{"compound": "ZrGeTe₃Se", "space_group": "#11", "method": "r2SCAN+rVV10", "theoretical density [g/cm^3]": 5.93, "energy above the lowest-energy combination of other phases [meV/atom]": 20, "cohesive energy of the solid [eV/atom]": 4.06}